Calculations on gadolinium hexaboride (Pm-3m) (lattice fixed to that of LaB6) with DFT-PBE yield an average nearest-neighbor distance of 1.857 Å and an average distance from the Gd site to its 24 nearest neighbors of 3.052 Å. With DFT-r2SCAN, we obtain for NbWAs2P2 (Cm) (uniaxial ε_[001] = +3%, ε⊥ = 0) an average nearest-neighbor distance of 2.538 Å, a shortest center-to-vertex distance in the Nb coordination polyhedron of 2.618 Å and a longest Nb–neighbour distance in the first coordination sphere of 3.325 Å. With DFT-PBEsol, we obtain for InGaAl2Sb4 (P3m1) (-3% biaxial strain in (0001), no Poisson relaxation) an average nearest-neighbor distance of 2.632 Å, a shortest center-to-vertex distance in the Sb coordination polyhedron of 2.610 Å and a longest Sb–neighbour distance in the first coordination sphere of 2.772 Å. Calculations on tantalum carbide (P6_3mc) (lattice fixed to that of TaN) with DFT-PBEsol yield an average nearest-neighbor distance of 2.035 Å and an average distance from the C site to its 4 nearest neighbors of 2.048 Å. Calculations on indium monoselenide (I4/mcm) (uniaxial ε_[001] = -3%, ε⊥ = 0) with DFT-r2SCAN yield an average nearest-neighbor distance of 2.784 Å, a shortest center-to-vertex distance in the In coordination polyhedron of 2.609 Å and a longest In–neighbour distance in the first coordination sphere of 3.433 Å. With DFT-r2SCAN, we obtain for BaPt5 (P6/mmm) (-1.5% biaxial strain in (0001), no Poisson relaxation) an average nearest-neighbor distance of 2.761 Å, a shortest center-to-vertex distance in the Pt coordination polyhedron of 2.678 Å and a longest Pt–neighbour distance in the first coordination sphere of 2.750 Å. With DFT-PBEsol, we obtain for BST50 (Pm) (+2.4% biaxial strain in (100), no Poisson relaxation) an average nearest-neighbor distance of 2.069 Å, a shortest center-to-vertex distance in the Sr coordination polyhedron of 2.659 Å and a longest Sr–neighbour distance in the first coordination sphere of 2.909 Å. Calculations on a freestanding sheet of Sn4S5Se3 (uniaxially strained in-plane by +1%, normal to a shortest lattice vector, remaining dimensions unchanged) with DFT (LDA) yield an average nearest-neighbor distance of 2.587 Å, a thickness d from the bottommost to the topmost atom of 3.047 Å, a shortest center-to-vertex distance in the Sn coordination polyhedron of 2.554 Å and a longest Sn–neighbour distance in the first coordination sphere of 2.674 Å. Calculations on Bi2GaInS6 (P-6m2) (uniaxial ε_[0001] = +3%, ε⊥ = 0) with DFT-PBEsol yield an average nearest-neighbor distance of 2.575 Å, a shortest center-to-vertex distance in the In coordination polyhedron of 2.454 Å and a longest In–neighbour distance in the first coordination sphere of 2.680 Å. With DFT-PBEsol, we obtain for Ru7Ir3 (P3m1) (+3.38% [11-20]/[1-100] shear strain) an average nearest-neighbor distance of 2.623 Å, a shortest center-to-vertex distance in the Ru coordination polyhedron of 2.590 Å and a longest Ru–neighbour distance in the first coordination sphere of 2.741 Å. With DFT-PBEsol, we obtain for NbV2MoS6 (R3) (+1.5% biaxial strain in (0001), no Poisson relaxation) an average nearest-neighbor distance of 2.380 Å, a shortest center-to-vertex distance in the Nb coordination polyhedron of 2.431 Å and a longest Nb–neighbour distance in the first coordination sphere of 2.481 Å. Calculations on Fe6Co5Ni (Pmmm) (uniaxial ε_[010] = +1.6%, ε⊥ = 0) with DFT-PBE yield an average nearest-neighbor distance of 2.473 Å, a shortest center-to-vertex distance in the Co coordination polyhedron of 2.468 Å and a longest Co–neighbour distance in the first coordination sphere of 2.484 Å.